Pr3Si2S8I (space group C2/c) / r2SCAN / average longitudinal optical (LO) phonon energy: 27 meV